the transition state of the gas-phase protolysis W(CH3O)2Br3 + CH3OH → W(CH3O)3Br2 + HBr (doublet path) was studied in ωB97X-D3(BJ), where its breaking W–Br bond length equals 2.88 Å, its order of the breaking tungsten-bromine bond from Mayer analysis equals 0.31, its breaking H–O bond length equals 2.02 Å, its order of the breaking hydrogen-oxygen bond from Mayer analysis equals 0.04, its incipient W–O bond distance equals 1.94 Å and its MBO of the forming W–O bond equals 0.94.